First-principles data

formula  symmetry  system  functional  substitution energy [eV]
monoclinic Rh$_{4}$Sn$_{3}$As  Pm  palladium substituting for rhodium (next to 1 As, 2 Rh and 5 Sn), substituted fraction x = 1/16  DFT-HSE06  -0.17